DFT results

crystal; symmetry; system; functional; remark; result; observed
tetragonal La2Rh4NiPdB2; I4/mmm, No. 139; +3% uniaxial strain parallel to [001]; rev-vdW-DF2; -; density of states within about 0.2 eV of the Fermi level 0.212 states/eV per atom; -
hexagonal Rh2Sb; P6_3/mmc, No. 194; -; DFT (PBEsol); -; "density of states within about 0.2 eV of the Fermi level 0.965 states/eV per atom; Drude plasma energy (mean over directions) 4.818 eV; Drude plasma energy (in the basal plane) 5.131 eV; Drude plasma energy (along c) 4.120 eV; resistivity times mean free path, ρλ (mean over directions) 10.73 10⁻¹⁶ Ω m²; resistivity times mean free path, ρλ (in the basal plane) 10.12 10⁻¹⁶ Ω m²"; -
C38-type MnAlGe; -; (110)-plane biaxial strain: -1%; r2SCAN+rVV10; -; "density of states within about 0.2 eV of the Fermi level 0.314 states/eV per atom; spin polarisation near the Fermi level 44.88 %; largest spin moment on one atom 2.530 μB; energy relative to the unstrained cell 2.918 meV/atom; mean in-plane stress, positive in tension -3.193 GPa"; unstrained MnAlGe (Cu2Sb type, P4/nmm): ordered moment = 1.7 μB (for Mn, M(I) site)
TiF; R-3m; +1% biaxial strain in the (0001) plane; HSE06+D3(BJ); doubtful: the average over energy may be far from the value at the Fermi level itself, and can even change the other way; "density of states within about 0.2 eV of the Fermi level 0.162 states/eV per atom; mean Fermi velocity 1.295 10⁵ m/s"; -